Calculated properties

hydrolysis by H2O(l) of the P–O linkage in phosphosilicate glass modeled as the PO(OH)$_{2}$-OSi(OH)$_{3}$ cluster, 3 additional explicit water molecules, pure water, associative mechanism by PBE0-D3(BJ)/SMD//B3LYP-D4 (remark: this method missed its lab check) => Gibbs free energy of the reactant complex relative to the separated reactants at 25 °C -33.6 kJ/mol, Gibbs free energy difference ΔG at 25 °C of transition state 1 (P-O formation accompanied by H transfer) with respect to the sum of the isolated reactants 105.6 kJ/mol, ΔG of the first intermediate (adduct) vs. separated reactants at 25 °C 100.6 kJ/mol, Gibbs free energy change from the separated reactants to the second intermediate, an adduct, at 25 °C 73.3 kJ/mol, ΔG(TS3, P–O cleavage + H transfer) vs. separated reactants at 25 °C 100.8 kJ/mol, relative Gibbs energy of the post-reaction complex (25 °C, separated reactants as zero) -13.2 kJ/mol